compound; symmetry; case; theory; remark; result
Ni6SnTeSe; I4mm; (100) surface, 5.6 Å film; HSE06; doubtful: the cells may differ in a second way, such as a distortion that only some of them made, so their differences needn't come from the stated change; E_vac − E_F 4.76 eV
BaScCuTe3; Cmcm; Na substituting for Ba, 1 in 6; r²SCAN; -; ΔE_sub 2.48 eV
gadolinium platinum phosphide (GdPtP); P-6m2, no. 187; (11-20) surface, 10.3 Å film; PBEsol; -; "average DOS within approximately ±0.2 eV of the Fermi level 0.384 states/eV per atom; spin polarisation in the vicinity of the Fermi level -5.31 %; largest single-site spin moment (m_max) 6.984 Bohr magnetons"
Zr-Mn-Pt compound ZrMnPt2; I4/mmm, no. 139; Al atom occupying a Pt lattice site (AlPt), 1 in 16; r²SCAN; -; "average DOS within approximately ±0.4 eV of the Fermi level 0.589 states/eV per atom; spin polarisation in the vicinity of the Fermi level -34.36 %; cell spin magnetic moment 32.44 Bohr magnetons; largest single-site spin moment (m_max) 4.062 Bohr magnetons"
strontium lanthanum silver germanide (SrLaAg2Ge2); P-3m1, no. 164; neutral vacant La site (VLa), 24-atom cell, from the pure elements; PET-OMat-S (machine-learned potential); -; E_f 4.22 eV
W3TaSe5Te3; P3m1, no. 156; neutral vacant Te site (VTe) (site 1 of 3), 48-atom cell; r²SCAN; doubtful: the cells may differ in a second way, such as a distortion that only some of them made, so their differences needn't come from the stated change; average DOS within approximately ±0.4 eV of the Fermi level 0.272 states/eV per atom
SnW2S4Se2; Cm, no. 8; 2D sheet, 2 layers; r²SCAN+D3(BJ); doubtful; electron affinity 5.13 eV
SrGeBr4; C2, no. 5; Ga atom occupying a Ge lattice site (GaGe), 1 in 6; OFR2; -; "cell spin magnetic moment 0.999 Bohr magnetons; largest single-site spin moment (m_max) 0.363 Bohr magnetons"
Fe6BGe2; P-62m, no. 189; neutral vacant Fe site (VFe) (13-fold site), 27-atom cell; PBEsol; -; "average DOS within approximately ±0.4 eV of the Fermi level 0.694 states/eV per atom; spin polarisation in the vicinity of the Fermi level -37.93 %; cell spin magnetic moment 34.23 Bohr magnetons; largest single-site spin moment (m_max) 2.271 Bohr magnetons"
scandium indium sulfide (Sc2In2S); R-3m, no. 166; (11-20) surface, 7.0 Å film; r²SCAN; -; E_vac − E_F 3.34 eV
calcium zinc silicide (CaZnSi); P63/mmc, no. 194; neutral vacant Zn site (VZn), 54-atom cell; r²SCAN; -; "average displacement of first-nearest-neighbor atoms away from the defect site 0.030 angstrom; greatest distance moved by any host atom 0.117 angstrom"
Co-Cu-Al compound CoCuAl3; R3m, no. 160; (11-20) surface, 8.2 Å film; r²SCAN; -; "average DOS within approximately ±0.2 eV of the Fermi level 0.420 states/eV per atom; spin polarisation in the vicinity of the Fermi level -24.14 %; largest single-site spin moment (m_max) 1.852 Bohr magnetons"
Mg-Zr-Rh-In compound MgZrRhIn; F-43m, no. 216; neutral Mg-on-Rh antisite (MgRh), 32-atom cell, from the pure elements; AM05; doubtful: it includes the strain energy of another functional's geometry; E_f 3.19 eV
lutetium telluride (Lu2Te3); Fddd, no. 70; (001) surface, 18.9 Å film; SOGGA; -; electron affinity 4.11 eV
TaS2H; R3m; P substituting for S (site 1 of 2), 1 in 14; rev-vdW-DF2; doubtful: the moment doesn't fit the electron count, so bands are partly filled on this k-mesh; "cell spin magnetic moment 0.541 Bohr magnetons; largest single-site spin moment (m_max) 0.099 Bohr magnetons"
ZnSiO3; Ibam, no. 72; Cu atom occupying a Zn lattice site (CuZn), 1 in 8; PBEsol+U; -; "cell spin magnetic moment 1 Bohr magnetons; largest single-site spin moment (m_max) 0.745 Bohr magnetons"